Calculated properties

tetragonal titanium monoaluminide in P4/mmm (CuAu-type (L1₀), relaxed shear in the (111)[11-2] slip system) was studied in r2SCAN meta-GGA (remark: run without spin, though a magnetic state lies lower at the highest stress; past the first instability in r2SCAN), where its volume change (at 14% shear strain) equals -0.1 %, its volume change (at 17.5% shear strain) equals -0.1 %, its volume change (at 21% shear strain) equals -0.1 %, its volume change (at 22.8% shear strain) equals -0.1 % and its volume change (at 24.5% shear strain) equals -0.1 %.
Within LAK on r²SCAN geometries, an O atom (bonded to 2 Ga and 1 Zn; to 2 Ga and 2 Zn without the defect; 3.24 Å from the defect) at an O vacancy (charge 0; the missing O was bonded to 1 Ga and 3 Zn; nearest metals Zn at 1.7 Å, Zn at 1.7 Å, Zn at 1.9 Å, Ga at 2.1 Å and Ga at 3.3 Å) in amorphous oxide with a metal composition of In:Ga:Zn = 1:3:6 (remark: such values missed their lab check; a learned potential made the glass) is found to have a quadrupole coupling C_Q of ¹⁷O of 3.68 MHz.
Within r²SCAN with HSE06 band edges, Cu in an interstitial position (Cu_i) in tetragonal dizinc stannate in P4122 (remark: a lower state may be missing; less sure for a partly filled d or f shell; an unsure finite-size correction; the carriers may be the host's own; a charge may not be stable; the host's gap may be too narrow) is found to have a transition level above valence band (+3/+2) of 0.35 eV and a transition level below conduction band (+3/+2) of 2.92 eV.
the reaction NH2N* → NH2* + N* on Rh(100) was studied in harmonic transition-state theory on rev-vdW-DF2 (remark: this method missed its lab check on barriers), where its log10 of the forward rate constant in s⁻¹ (200 °C) equals 5.5, its log10 of the forward rate constant in s⁻¹ (300 °C) equals 6.7, its log10 of the forward rate constant in s⁻¹ (400 °C) equals 7.5 and its log10 of the backward rate constant in s⁻¹ (300 °C, per site at unit coverages) equals -5.2.
Within r²SCAN on HSE06 geometries, an Os substitutional on Ti (Os_Ti) in rutile titanium(IV) oxide in P42/mnm (charge -1, spin 1/2, about C2h symmetry, nucleus: Ti with 6 O at 1.87 to 2.05 Å, 2.84 Å from the atom with the most spin, mean of 2 alike) (remark: hardly checked against measurements for such a metal; in a test radical the isotropic part was over 25% off the all-electron value) is found to have an isotropic ⁴⁷Ti hyperfine coupling a of -0.33 MHz and an axial ⁴⁷Ti hyperfine coupling b (A∥ = a + 2b) of -0.29 MHz.
Within r²SCAN+rVV10, antipolar orthorhombic (Pbca) HfO2 doped with 12.5 cat.% Tb, charge-compensated by oxygen vacancies on 3.12% of the O sites (unstressed, disorder represented by a single Hf28Tb4O62 quasirandom cell) is found to have a mean Bader charge of Tb of 2.20 e, a mean Bader charge of Hf of 2.72 e and a mean Bader charge of O of -1.37 e.
The O–Si complex (O_P–Si_In) in zinc blende indium monophosphide in F-43m (charge +1, spin 1/2, about Cs symmetry, nucleus: In with 4 P at 2.55 to 2.57 Å, 4.16 Å from the atom with the most spin, mean of 2 alike) was studied in HSE06 hybrid DFT (remark: this charge is never the stable one; the isotropic part lacks core polarization), where its principal ¹¹⁵In hyperfine value (smallest in size) equals 86.4 MHz, its principal ¹¹⁵In hyperfine value (middle in size) equals 87.9 MHz and its principal ¹¹⁵In hyperfine value (largest in size) equals 104 MHz.
Within RPBE, Cu diffusion along the coincidence interface between Ru (0001) and the N-terminated (111) face of TiN (16:13 supercell match, relative rotation 13.9°, with the strain (0.3% and 0.3%) applied to TiN) (remark: the same calculation in r2SCAN missed its lab check; an idealized interface; not relaxed in its magnetic state) is found to have an energy of the pair of substitutional Cu and a vacancy on Ru sites above the most stable state of Cu there of 0.64 eV.
Within PBEsol ΔSCF on r²SCAN+rVV10 geometries, a Cl atom (bonded to N of the surface) of reacted Cl2 (split into Cl (on Hf) and Cl (on N)) on aminated monoclinic HfO2(001), with 3.8 bridging NH2 and 3.8 bridging OH per nm² (coverage 0.95 per nm²) (remark: its lab check passed, but had no case like this; the surface is metastable, as it has a lower form; other products may be lower; less sure, as electrons probably drifted into a level that the hole pulls down) is found to have a core-level Cl 2p3/2 binding energy (from the vacuum level of the adsorbate-free surface, calibrated to one measured line) of 204.40 eV.
A F substitutional on Se (F_Se) in tetragonal ordered Mg0.5Zn0.5Se in P-4m2 (ordered alloy) was studied in HSE06 hybrid DFT (remark: the host's gap may be too narrow; this method missed its lab check), where its transition level above valence band (+1/-1) equals 2.52 eV and its transition level below conduction band (+1/-1) equals 0.42 eV.
Within r²SCAN+rVV10, the reaction O-H* + In(acac)3 → O-In(acac)2* + Hacac (first ligand exchange) on hydroxylated beta-Ga2O3 (010) surface with 5.8 terminal and 5.8 bridging OH groups per square nanometre (in-plane supercell area 1.37 nm²) (remark: not checked against measurements; a bond of the adsorbed molecule has already changed) is found to have an adsorption energy before reaction (negative if bound) of -2.37 eV.
Within CCSD(T)//ωB97X-D3(BJ), the gas-phase dissociative electron attachment e⁻ + GeMe3(NHMe) → GeMe2(NHMe)⁻ + CH3 (remark: not checked against measurements) is found to have a thermochemical threshold energy at 0 K of 2.05 eV.
Within HSE06 ΔSCF on r²SCAN+rVV10 geometries, an F atom (in ClF; bonded to Cl) of reacted ClF3 (split into ClF2 (on In and O) and F (on In)) on adsorbate-free In2O3(111) in the bixbyite structure (adsorbed at an areal density of 0.56/nm²) (remark: its lab check passed, but had no case like this; other products may be lower; less sure, as electrons probably drifted into a level that the hole pulls down) is found to have a core-level F 1s binding energy (from the vacuum level of the adsorbate-free surface, calibrated to one measured line) of 690.67 eV.
Within transition-state theory on r²SCAN+rVV10, the reaction Al-O + NH3 → Al-NH2 + H-O of one molecule with one Al-O bond in amorphous-phase Al3O3N (cleavage of one typical 1.86 Å bond between the attacked Al (bonded to 5 O, 1 N) and O (bonded to 3 Al, at 129° and 140° to the cleaved bond)) (remark: not checked against measurements; a learned potential made the glass; other bonds change too; may be several orders of magnitude too high; the search is unsure in glasses with a metal; rough, as the saddle's unstable mode wasn't resolved; no tunnelling or back reaction) is found to have a log10 of the rate constant in s⁻¹ (once the molecule is beside the bond, 25 °C) of -8.0.
Within binary-encounter-Bethe (BEB) theory on G0W0 levels//ωB97X-D3(BJ), gaseous AlH3(PMe3) (name: trihydrido(trimethylphosphine)aluminium) (remark: not checked against measurements) is found to have a total electron-impact ionization cross section at 70 eV of 17.7 Å², a total electron-impact ionization cross section at 100 eV of 16.6 Å², a total electron-impact ionization cross section at 200 eV of 12.6 Å², a total electron-impact ionization cross section at 500 eV of 7.09 Å² and a total electron-impact ionization cross section at 1000 eV of 4.23 Å².
Within r²SCAN+rVV10, the reaction O-H* + Mn(EtCp)2 → O-Mn(EtCp)* + EtCpH (first ligand exchange) on hydroxylated α-Al2O3(0001), with 15.3 bridging OH per nm² (1.37 nm² cell) (remark: crowded by its periodic images; the gas's spin state is unsure) is found to have a zero-point correction to the transition-state energy (relative to the separated reactants) of -0.16 eV.
Within DFT (PBEsol), the As–Si complex (As_Ge–Si_Ge) in germanium-I (at the measured lattice, charge +1, C3v symmetry, local vibrational mode: the highest of 2, 2-fold degenerate) is found to have a harmonic wavenumber (64-site cell, one k-point) of 379 cm-1.
Within transition-state theory on r²SCAN+rVV10, the reaction Si-Si + H2S → Si-SH + H-Si of one molecule with one Si-Si bond in a-SiC:H (42 at.% H, Si40C44H60) (at one 2.21 Å bond picked for a low transition state, with the attacked Si bonded to 1 H, 2 C and 1 Si, and the leaving Si to 3 C and 1 Si at angles of 88°, 100° and 115° to the bond) (remark: not checked against measurements; the glass is a bond-switching model; other bonds change too; the attacked bond doesn't fully break; no tunnelling or back reaction) is found to have a log10 of the prefactor in s⁻¹ (including the zero-point term, 25 °C) of 14.4, a log10 of the rate constant in s⁻¹ (once the molecule is beside the bond, 400 °C) of 5.6, a log10 of the rate per bond in s⁻¹ (in equilibrium with the gas at 1 bar, 400 °C) of -3.1, a log10 of the prefactor in s⁻¹ (including the zero-point term, 400 °C) of 13.7, a log10 of the rate constant in s⁻¹ (once the molecule is beside the bond, 900 °C) of 8.8 and a log10 of the rate per bond in s⁻¹ (in equilibrium with the gas at 1 bar, 900 °C) of 0.8.
an isolated slab with 6 metal-atom layers built from bulk P21/c HfO2 in the (111) orientation (bare, doped with 1 La for Hf and 1 interstitial H per 49 Å² cell, dopants in the middle layers) was studied in one-shot HSE06 on r²SCAN+rVV10 orbitals and geometries (remark: not checked against measurements), where its solution energy (taking up hexagonal La2O3 and H2O and giving off monoclinic HfO2) equals 1.079 eV per La.
The reaction O-Y(MeCp)2* + H2O → O-Y(MeCp)(OH)* + MeCpH (co-reactant's ligand exchange; following O-H* + Y(MeCp)3 → O-Y(MeCp)2* + MeCpH; the grafted Y is bonded to one O and one OH of the surface) on hydroxylated bixbyite Y2O3(111) with 3.1 bridging OH/nm² (in-plane supercell area 1.94 nm²) was studied in r²SCAN+rVV10, where its length of the new Y-O bond in the product equals 2.04 Å.
Within r2SCAN meta-GGA, vacancy-mediated migration of Cd in cubic zirconium(III) nitride in Fm-3m (replacing nitrogen, with a nitrogen-site vacancy as its partner) (remark: not checked against measurements; activation energies built on it missed their lab check) is found to have a migration barrier (in all three dimensions) of 3.34 eV and a top of the highest hop in which the guest moves (above the lowest guest-vacancy pair) of 2.38 eV.
Within RPBE on r²SCAN geometries, vacancy-mediated migration of Ru in trigonal Ni2Al3 in P-3m1 (replacing nickel, with a nickel-site vacancy as its partner) (remark: not checked against measurements; the whole cell distorts, so it may depend on the cell's size; activation energies built on it missed their lab check) is found to have a migration barrier (within the (001) plane) of 2.47 eV, a upper bound on the migration barrier (in all three dimensions) of 2.56 eV and a top of the highest hop in which the guest moves (above the lowest guest-vacancy pair) of 2.47 eV.
Within HSE06 on r²SCAN geometries, an O atom (bonded to 4 In; 3.64 Å from the defect) at interstitial H (charge +1; as a hydroxyl; nearest metals In at 2.6 Å, Ga at 2.7 Å, In at 2.7 Å, In at 2.9 Å and In at 3.0 Å) in amorphous In-Ga-Zn oxide (In:Ga:Zn = 3:1:1) (remark: such values missed their lab check; a learned potential made the glass) is found to have a quadrupole coupling C_Q of ¹⁷O of -3.50 MHz.
Within optB86b-vdW, a 5-layer stack of MoSe2 in AbA BcB AbA CaC AbA stacking (sites lettered from the bottom, anions in capitals) (remark: not checked against measurements) is found to have a mean electrostatic potential at layer 2's atoms minus layer 1's (from the bottom) of -39.3 mV, a mean electrostatic potential at layer 3's atoms minus layer 2's (from the bottom) of 49.6 mV, a mean electrostatic potential at layer 4's atoms minus layer 3's (from the bottom) of 50.2 mV and a mean electrostatic potential at layer 5's atoms minus layer 4's (from the bottom) of -58.0 mV.
A Si dangling bond (backed by two Si and one Ge, a centre of the Pb family) near the interface of SiO2 on Si0.75Ge0.25(001) pseudomorphic to Si (0.9 Å into the Si0.75Ge0.25 from interface 1, total charge 0, reaction: Si-H + H2S → Si-SH + H2) was studied in r²SCAN + transition-state theory with a kT/h prefactor (remark: one path at one site in one model; the products have a lower arrangement; not checked against measurements), where its log10 of the zero-point-corrected reverse rate per second (at 125 °C) equals 0.5 and its log10 of the zero-point-corrected reverse rate per second (at 400 °C) equals 5.8.
A Ga atom (bonded to 5 O; 3.78 Å from the defect) at an O vacancy (charge 0; the missing O was bonded to 2 Ga and 1 Zn; nearest metals Ga at 1.6 Å, Ga at 1.7 Å, Zn at 2.6 Å, Ga at 3.0 Å and Ga at 3.3 Å) in gallium zinc oxide (amorphous, 5 Ga per 1 Zn) was studied in r2SCAN meta-GGA (remark: not checked against measurements; a learned potential made the glass; with the core hole its sign may differ), where its initial-state Ga 1s binding-energy shift (relative to its element's mean in the defect-free film) equals 0.05 eV and its initial-state Ga 1s binding-energy shift (relative to the same atom without the defect) equals -0.12 eV.
Within r2SCAN meta-GGA, K in an interstitial position (K_i) in cubic tungsten mononitride in Pm-3m (remark: not checked against measurements) is found to have a solution energy (against bulk K) of 6.45 eV.
a missing oxygen atom with 2 added hydrogen atoms near the GaN(0001)/Al2O3 interface (a-Al2O3/GaN(0001) Ga-face, interface 1, 4.8 Å into the a-Al2O3) was studied in r2SCAN meta-GGA (remark: one site in one model; one charge is only metastable; the passivant doesn't stay bonded at the defect; the same calculation in HSE06 missed its lab check), where its transition level above valence band of GaN (+3/+2) equals -1.22 eV.
Within PBEsol + harmonic transition-state theory on rescaled r²SCAN geometries and vibrations, Cl migration by the interstitial mechanism in TaSi2 in P6222 (in the fastest direction, within the (001) plane, under 1 bar of Cl2, as if the solution stayed dilute and no compound formed) (remark: not checked against measurements; one saddle of the network is mostly a move of host atoms, with an assumed prefactor) is found to have a log10 of the permeability in atoms/(m s) (100 °C) of -79.7, a log10 of the permeability in atoms/(m s) (400 °C) of -36.3 and a log10 of the permeability in atoms/(m s) (800 °C) of -16.1.
gaseous HNiPr2 (name: diisopropylamine) was studied in G0W0@ωB97X-D3(BJ)//ωB97X-D3(BJ) (remark: not checked against measurements), where its binding energy of occupied level 15 (counted from the highest, with levels of like energy grouped) equals 22.3 eV, its binding energy of occupied level 16 (counted from the highest, with levels of like energy grouped) equals 23.5 eV, its binding energy of occupied level 17 (counted from the highest, with levels of like energy grouped) equals 25.0 eV and its binding energy of occupied level 18 (counted from the highest, with levels of like energy grouped) equals 28.0 eV.
Within r2SCAN meta-GGA, a Li substitutional on Mg (Li_Mg) in cubic magnesium monoxide in Fm-3m (charge -1, atom: Mg with 6 O at 2.04 to 2.11 Å, 4.2 Å from the defect) is found to have a Bader charge of Mg (ground state) of 1.66 e and a change in the Bader charge of Mg (from the perfect crystal) of -0.01 e.
Within r2SCAN meta-GGA, a Ga atom (bonded to 5 O at 1.83 to 2.01 Å) in amorphous oxide with a metal composition of In:Ga:Zn = 1:2:1 (defect-free, melt-quenched sample 8) (remark: such values missed their lab check; a learned potential made the glass) is found to have a quadrupole coupling C_Q of ⁷¹Ga of -8.5 MHz and a field-gradient asymmetry η of 0.10.